Calculated properties

As measured, CdF2 (Fm-3m) has a band gap of 8.0 eV (approximate). Calculations on CdF₂ in P4₂/mnm with HSE06@PBE yield a theoretical energy gap of 4.82 eV.